| formula | case | theory | remark | ¹⁷O quadrupole coupling constant (C_Q) [MHz] |
|---|---|---|---|---|
| a-InGaZnO4 (cooling rate 3 K/ps) | O atom (bonded to 2 In and 1 Ga; 3.36 Å from the defect) (the higher in coupling of 2 such) at interstitial H (charge +1; as a hydroxyl; nearest metals Zn at 2.4 Å, Zn at 2.4 Å, In at 2.5 Å, Ga at 2.6 Å and Ga at 2.9 Å) | HSE06 on r2SCAN geometries | such values missed their lab check; a learned potential made the glass; includes a lasting rearrangement of the glass | 4.96 |